Computed values

We ran PBE0-1/3 on alpha-lead(II) oxide (P4/nmm) and found that its calculated bandgap energy is 3.00 eV. In the lab, it shows a band gap of 1.9 eV (litharge (α, tetragonal)).

We ran DFT-PBEsol on Pb₂CdS₃ (lead cadmium sulfide) (Amm2) and found that its ΔEf is -0.46 eV atom⁻¹.

We ran M05-2X on Mg₃HgZn₄Te₈ (magnesium mercury zinc telluride) (P3m1) and found that its calculated bandgap energy is 3.98 eV.

We ran MACE-MPA-0 (machine-learned potential) on V5WRu4 (P4/mmm) and found that its G_Hill is 76.43 GPa, its Hill-averaged Young's modulus is 207.2 GPa, its c11 is 310.9 GPa, its c12 is 222.1 GPa, its c13 is 189.6 GPa and its c33 is 326.2 GPa.